DFT results

OH-covered SiO$_{2}$ (101) surface (α-cristobalite model) with 4.9 (Si-O)3Si-OH groups per nm², etch step (*O)2SiF2 + HF(g) + NH3(g) → (*O)SiF3 + *OH + NH3(g) (HF breaking the Si-O back bond, with NH3 as the proton's relay; once the site has reacted with 1 HF), 1.63 nm² cell by r2SCAN+rVV10 => change in zero-point energy from the adsorbed state to the transition state -0.09 eV, zero-point vibrational energy correction to the TS energy, with separated reactants as the zero of energy 0.17 eV, change in zero-point energy from the separated reactants to the separated products 0.10 eV